| formula | case | functional | remark | core-level P 2p binding-energy shift (relative to the perfect crystal) [eV] |
|---|---|---|---|---|
| zincblende indium phosphide | nearest-neighbor P_In–Sn_In pair, charge +1, atom: P with 3 P at 2.24 Å, part of the defect | HSE06 ΔSCF on r2SCAN geometries | such values missed their lab check, which had only other elements; one k-point can split like atoms by about 0.3 eV | 1.89 |